Computed values

r²SCAN gives La3Ir2Ga9 (Immm, #71) a mean interband ε2 from 800 to 2500 nm of 40.